Calculated properties

According to r²SCAN+rVV10, hexagonal Nb3Te4(10-10) on a hexagonal TaB2(10-12) substrate has a work of separation of 1.98 J/m², a shortest distance across of 2.42 Å and a contact potential of 0.284 eV.